Task: estimate the BLYP result for tungsten incorporated on the rhodium sublattice (12-fold site) in Rh2Al5 (P63/mmc, no. 194) (1 out of 8) (remark: doubtful: it includes the strain energy of another functional's geometry).
Answer: substitution energy 2.73 eV

Q: What does HSE06 give for the YPd5Al2(100) surface (I4/mmm, no. 139) (slab thickness = 8.2 Å) (remark: doubtful)?
A: The density of states within about 0.2 eV of the Fermi level is 0.335 states/eV per atom.

Q: What does r²SCAN give for silicon incorporated on the indium sublattice in InGa5P6 (R3, no. 146) (1 out of 4) (remark: doubtful: the k-mesh, or the interpolation on it, may be too coarse)?
A: The calculated widest gap near the Fermi level is 1.469 eV.

Q: What does HLE17 give for nitrogen incorporated on the oxygen sublattice in a sheet of TeO3 (1 out of 24) (remark: doubtful)?
A: The ionization potential is 10.71 eV.

Q: What does MACE-MPA-0 (machine-learned potential) give for Na2Li2IrO4 (C2/m, no. 12)?
A: The shear modulus (Hill average) is 30.71 GPa, the Young's modulus (Hill average) is 78.44 GPa, the Poisson's ratio (Hill average) is 0.277, the longitudinal speed of sound in a polycrystal is 4.497 km/s, the transverse speed of sound in a polycrystal is 2.497 km/s and the elastic Debye temperature is 363.3 K.

Q: What does LDA give for CrAlSe3 (Cmc21, no. 36)?
A: The largest spin moment on one atom is 2.774 μB.

Task: estimate the HSE06 result for Pb substituting for Sr (site 2 of 2) in Ba3Sr4O7 (Immm) (1 in 8).
Answer: calculated widest gap near the Fermi level 3.711 eV and calculated gap between filled and empty levels 3.711 eV

Task: estimate the PET-OMat-S (machine-learned potential) result for the Hf5Bi4(001) surface (I4/m, no. 87) (slab thickness = 5.7 Å).
Answer: surface energy 1.03 J/m²

Task: estimate the r²SCAN result for neutral antisite scandium on the palladium sublattice in ScPdP (P31m, no. 157) (supercell of 27 atoms).
Answer: mean outward shift of the defect site's first shell of neighbours 0.037 Å and largest shift of a host atom 0.112 Å

Task: estimate the r²SCAN result for a neutral C interstitial in TiFe3Al2 (P4/mmm) (24-atom cell, from the pure elements) (remark: doubtful: it includes the strain energy of another functional's geometry).
Answer: defect formation energy 1.75 eV

Task: estimate the vdW-DF3-opt2 result for bismuth incorporated on the tellurium sublattice (site 2 of 4) in ordered Hf0.5Ti0.5SeTe (P3m1, no. 156) (1 out of 12).
Answer: density of states within about 0.4 eV of the Fermi level 0.414 states/eV per atom

Task: estimate the B1WC result for ordered Sn0.125Ge0.75Si0.125 (Cm, no. 8) (remark: doubtful).
Answer: calculated widest gap near the Fermi level 0.211 eV and calculated gap between filled and empty levels 0.211 eV

Task: estimate the HSE06+D3 result for ordered In0.5Ga0.5Se (C2/m, no. 12).
Answer: mean spacing of the layers 8.417 Å

Q: What does LDA give for Ru substituting for Ir in D019 WIr3 (P63/mmc) (1 in 18)?
A: The density of states within about 0.4 eV of the Fermi level is 0.534 states/eV per atom.

Q: What does LDA give for the InGa2Al3P6(100) surface (C2, no. 5) (slab thickness = 17.6 Å) (remark: doubtful: it includes the strain energy of another functional's geometry)?
A: The surface energy is 1.02 J/m².

Task: estimate the PBEsol result for a (010) film of CaPb2Te3 (about 10 Å thick, with Ba for the outermost Ca).
Answer: electron affinity 3.16 eV

Q: What does WC give for the NiCu5Al4(010) surface (Cm, no. 8) (slab thickness = 6.1 Å) (remark: doubtful)?
A: The density of states within about 0.2 eV of the Fermi level is 0.504 states/eV per atom.

Task: estimate the DD-RSH-CAM result for the neutral oxygen interstitial in In2GaAl3Sb6 (Pm, no. 6) (supercell of 24 atoms).
Answer: calculated widest gap near the Fermi level 1.097 eV and calculated gap between filled and empty levels 1.097 eV

Task: estimate the OFR2 result for Hf3Rh2NiInAl2 (Cm, no. 8).
Answer: density of states within about 0.4 eV of the Fermi level 0.477 states/eV per atom

Task: estimate the r²SCAN result for the FeZn2(110) surface (Cmcm, no. 63) (slab thickness = 10.2 Å).
Answer: density of states within about 0.2 eV of the Fermi level 0.471 states/eV per atom and largest spin moment on one atom 2.836 μB

Task: estimate the PBEsol result for Ti3AuAl2 (P4/mmm, no. 123).
Answer: density of states within about 0.2 eV of the Fermi level 0.928 states/eV per atom, shear modulus (Hill average) 64.55 GPa, Young's modulus (Hill average) 166.5 GPa, elastic constant C11 183.3 GPa, elastic constant C12 98.75 GPa and elastic constant C13 108.9 GPa

Task: estimate the r²SCAN result for Zr2Co (I4/mcm).
Answer: elastic constant C33 179.0 GPa, elastic constant C44 31.49 GPa and Poisson's ratio (Hill average) 0.404

Measurements on MgCl2 (R-3m) find a band gap of 9.2 eV.
Q: What does r²SCAN+D3(BJ) give for α-MgCl2 (R-3m)?
A: The calculated smallest direct gap is 6.479 eV.

Q: What does HSE06 give for tungsten incorporated on the molybdenum sublattice (8-fold site) in Nb4Mo3Ru7 (P2/m, no. 10) (1 out of 6)?
A: The substitution energy is -0.26 eV.

Q: What does HSE06 give for ScAlV2O8 (I-4m2)?
A: The volume is 10.9 Å³ per atom.

Task: estimate the PBEsol result for the Mg4ScSe5(110) surface (I4/mmm, no. 139) (slab thickness = 10.8 Å).
Answer: work function 3.05 eV

Q: What does HSE03 give for the (110) surface of alpha-ZrSi (Pnma) (6.6 Å film) (remark: doubtful: it includes the strain energy of another functional's geometry)?
A: The surface energy is 1.92 J/m².

Task: estimate the MACE-MPA-0 (machine-learned potential) result for V substituting for Si (site 1 of 2) in B3Si (Imma) (1 in 8).
Answer: substitution energy 1.67 eV

Task: estimate the PBEsol result for a neutral Cl-on-Li antisite in LiCl2 (P-1) (24-atom cell).
Answer: mean outward shift of the defect site's first shell of neighbours 0.165 Å and largest shift of a host atom 0.346 Å

Q: What does r²SCAN give for a (110) film of Ag3Cu (about 8 Å thick ({100} on the underlying cubic axes), with Cd for the outermost Ag) (remark: doubtful)?
A: The work function is 4.13 eV.

Task: estimate the PBEsol result for Ru7CoAl8 (Cmmm).
Answer: lattice constant a 5.914 Å, lattice constant b 8.384 Å and lattice constant c 8.376 Å

Task: estimate the r²SCAN+SOC result for the TiW3(010) surface (Immm, no. 71) (slab thickness = 6.6 Å).
Answer: surface energy 3.23 J/m²